HSE06 + spin-orbit coupling run on MgGaRhO4 (Imma), electron carriers finished: highest power factor over relaxation time (with a coefficient of at least 100 microvolt per K, 300 K) = 3.0 ×10¹⁰ W/(m K² s), highest power factor over relaxation time (with a coefficient of at least 100 microvolt per K, 600 K) = 27 ×10¹⁰ W/(m K² s)
DFT-r2SCAN run on Sn2IF3 (Cmcm) finished: energy above hull = 0.0 meV/atom, cohesive energy = 3.68 eV/atom, density = 5.06 g/cm³, formation energy with spin-orbit coupling = -1.930 eV/atom